Computed values

Ru(C2H5)_ads → Ru_ads + C2H5_ads on ruthenium (10-15) by harmonic transition-state theory on optB88-vdW//rev-vdW-DF2 (remark: the same calculation in rev-vdW-DF2 missed its lab check on barriers) => 200 °C forward rate constant, log10(k/s⁻¹) 8.9, 300 °C forward rate constant, log10(k/s⁻¹) 9.7, 400 °C forward rate constant, log10(k/s⁻¹) 10.2, base-10 logarithm of the per-site reverse rate constant in s⁻¹ at 300 °C and unit coverages 10.0
reaction Mo(C6H6)2* + O* → Mo(cyclo[CCHCHCHCHCH])(C6H6)* + OH* on Mo(110) by harmonic transition-state theory on r2SCAN+rVV10//rev-vdW-DF2 (remark: the same calculation in rev-vdW-DF2 missed its lab check on barriers) => lg(k_f/s⁻¹) at 200 °C, site-normalised, unit coverages -1.2, lg(k_f/s⁻¹) at 300 °C, site-normalised, unit coverages 1.3, lg(k_f/s⁻¹) at 400 °C, site-normalised, unit coverages 3.0, base-10 logarithm of the per-site reverse rate constant in s⁻¹ at 300 °C and unit coverages -22.4
Rh–acac bond cleavage on Rh(111) (Rh(acac)(CO)* → Rh(CO)* + acac*), acac: acetylacetonate by harmonic transition-state theory on rev-vdW-DF2 (remark: this method missed its lab check on barriers) => 200 °C forward rate constant, log10(k/s⁻¹) 3.5, 300 °C forward rate constant, log10(k/s⁻¹) 5.4, 400 °C forward rate constant, log10(k/s⁻¹) 6.6, base-10 logarithm of the per-site reverse rate constant in s⁻¹ at 300 °C and unit coverages 9.7